Task: estimate the rev-vdW-DF2 result for the band of the Si-O stretch of OH bonded to Si (mixed with the motion of the slab's own bonds; bend of OH bonded to Si; the higher in wavenumber of 2 such; 3 modes per cell) at the reacting site after the step O-H* + O-MoCl4* → (O)2MoCl3* + HCl (earlier: MoCl5 binds at O-H and loses Cl as HCl) on amorphous SiO2 with 4.1 OH per nm² (1.5 nm² cell) (remark: such values missed their lab check in r2SCAN+rVV10; one small patch, and a learned potential made the glass; the product may have lower forms).
Answer: ω$_{harm}$ (intensity-weighted mean) 952 cm-1